Task: estimate the GGA-PBEsol result for HfZrN2 (C2/m) (+1.6% biaxial strain in the (010) plane).
Answer: volume 11.8 Å³ per atom